r²SCAN ΔSCF on r²SCAN+rVV10 geometries gives a C atom (in C6H17N3Zr; bonded to 2 H, N and Zr) of the adsorbed product of the step O-Zr(NMe2)3* + O → O-Zr(NMe2)2(NMeCH2)* + OH (earlier: Zr(NMe2)4 binds at O-H and loses NMe2 as HNMe2) on SiO2(101) (α-cristobalite, single SiOH: 4.9 nm⁻²) (coverage 0.61 × 10¹⁴ cm⁻²) (remark: not checked against measurements; the product may have lower forms) an initial-state part of the C 1s shift (relative to C bonded to 3 H and N in gaseous Zr(NMe2)4, a mean over 8 such atoms) of 0.50 eV. r²SCAN ΔSCF on r²SCAN+rVV10 geometries gives a C atom (bonded to O and Mo; one of 6 alike) of intact adsorbed Mo(CO)6 on hydroxylated monoclinic (-111) HfO2 with surface densities of 2.3 × 10¹⁴ cm⁻² terminal OH, 2.3 × 10¹⁴ cm⁻² bridging OH and 2.3 × 10¹⁴ cm⁻² H2O (coverage 0.76 × 10¹⁴ cm⁻²) (remark: not checked against measurements) an initial-state part of the C 1s shift (relative to C bonded to O and Mo in gaseous hexacarbonylmolybdenum) of 0.38 eV. r²SCAN ΔSCF on r²SCAN+rVV10 geometries predicts that a C atom (bonded to H and 2 C; one of 2 alike) of intact adsorbed CoCp(CO)2 on bare (100) face of TiN (coverage 0.86 × 10¹⁴ cm⁻²) (remark: not checked against measurements; partly dissociated, with a bond stretched by over 18%) has an initial-state part of the C 1s shift (relative to C bonded to H, 2 C and Co in gaseous CoCp(CO)2, after adding the adsorbate-free surface's work function) of -1.63 eV. r²SCAN ΔSCF on r²SCAN+rVV10 geometries gives a C atom (in C5H5; bonded to H and 2 C; C-C 1.42 Å) of the adsorbed product of the step MgCp2 → Mg(C5H5)* + C5H5* on clean Si(100)-p(2×2) with buckled dimers (coverage 0.85 × 10¹⁴ cm⁻²) (remark: not checked against measurements; the product may have lower forms) an initial-state part of the C 1s shift (relative to C bonded to H, 2 C and Mg in gaseous MgCp2) of 2.52 eV. r²SCAN ΔSCF on r²SCAN+rVV10 geometries gives a C atom (bonded to 2 O and C) of intact adsorbed acetic acid on clean (101)-oriented anatase-type TiO2 surface (coverage 0.86 × 10¹⁴ cm⁻²) (remark: not checked against measurements) an initial-state part of the C 1s shift (relative to C bonded to 2 O and C in gaseous AcOH) of 1.46 eV. r²SCAN ΔSCF on r²SCAN+rVV10 geometries gives a C atom (bonded to 3 H and C; one of 3 alike) of intact adsorbed dicobalt hexacarbonyl tert-butylacetylene on clean, distorted cubic TaN(100) surface (coverage 0.65 × 10¹⁴ cm⁻²) (remark: not checked against measurements; the thin slab distorts; the surface is metastable, as it has a lower form; a lower magnetic state wasn't used; partly dissociated, with a bond stretched by over 18%; the slab is probably too thin, so it may be 0.4 eV off) an initial-state part of the C 1s shift (relative to C bonded to 3 H and C in gaseous CCTBA, after adding the adsorbate-free surface's work function) of -1.32 eV. r²SCAN ΔSCF on r²SCAN+rVV10 geometries gives a C atom (in C4H10AlO; bonded to 3 H and Al) of the adsorbed product of the step AlMe2(OiPr) → AlMe(OiPr)* + Me* on clean W(110) (coverage 0.88 × 10¹⁴ cm⁻²) (remark: not checked against measurements; the product may have lower forms) an initial-state part of the C 1s shift (relative to C bonded to 3 H and Al in gaseous AlMe2(OiPr), after adding the adsorbate-free surface's work function) of 0.93 eV.